Calculated properties

At the HISS level, O vacancy near the amorphous HfO₂/amorphous Al₂O₃ interface (depth in a-Al₂O₃ = 5.0 Å, relative to interface 1) (remark: one site in one model; the defect moves or rebonds away from this site; an unsure charge correction; a lower structure may be missing; the same calculation in HSE06 missed its lab check) shows an E_t − E_v (+2/0), a-HfO₂ of 4.68 eV.
According to LDA, indium and yttrium co-doped zinc blende AlN, 4.17 at.% In and 4.17 at.% Y on the cation sublattice (zero stress, one Al₄₄In₂Y₂N₄₈ special quasirandom structure (SQS)) (remark: not checked against measurements) has an a of 4.401 angstrom.